DFT results

Crystal; Theory; Relative energy (starting structure = 0) [eV]
In2O3: In2O3 with 2 F and 1 H added, in charge state −1, structure 496e74; PBEsol; -0.06
InP: InP with 2 N added, and 2 In and 1 P removed, structure d3e2cf; r²SCAN; -0.53
HfO2: polar orthorhombic HfO2 with 1 La, 1 O and 1 Ta added, and 2 Hf removed, in charge state −2, structure 44eacb; PBEsol; 0.10
Ru: the Ru(0001) surface with 3 N and 2 H added, structure 1300c1; PBEsol; -1.04
Si: silicon with 3 B added and 1 Si removed, in charge state −1, structure 51d5ba; PBEsol; 0.00
ZrO2: monoclinic ZrO2 with 1 N and 3 H added, and 2 O removed, in charge state +2, structure b7592f; r²SCAN; -4.85
WSe2: monolayer WSe2 with 2 O and 1 H added, and 1 Se removed, structure 0e02e1; PBEsol; -0.26
BN: monolayer hexagonal BN with 2 C and 2 O added, structure 7c6a8a; r²SCAN; -1.88
Cu: the Cu(111) surface with 1 Cl, 2 Cu and 1 S added, structure b65cc6; PBEsol; -0.77
TiN: the TiN(001) surface with 1 Al and 2 H added, structure 8b78b9; PBEsol; -6.24
Al2O3: the α-Al2O3(0001) surface with 2 Cl and 2 H added, and 1 O removed, structure c59888; r²SCAN; -0.18
MoS2: monolayer MoS2 with 1 Mo, 1 O and 2 H added, structure ce7482; PBEsol; -2.02